Task: estimate the a dielectric-dependent hybrid+SOC result for β-AlIn0.25Ga0.75O3/β-Al0.5Ga1.5O3 on β-Ga2O3(−201) (remark: this method failed a lab check: barrier for holes).
Answer: valence band lineup (β-AlIn0.25Ga0.75O3 measured from β-Al0.5Ga1.5O3) -0.0242 eV

Q: What does a dielectric-dependent hybrid+SOC give for a BaHf0.75Ti0.25O3/La0.5Y0.5ScO3 heterostructure, (001) orientation, at the in-plane lattice constant of PrScO3?
A: The valence band lineup (BaHf0.75Ti0.25O3 measured from La0.5Y0.5ScO3) is -0.112 eV, the calculated band gap Eg of BaHf0.75Ti0.25O3 is 4.53 eV and the calculated band gap Eg of La0.5Y0.5ScO3 is 6.23 eV.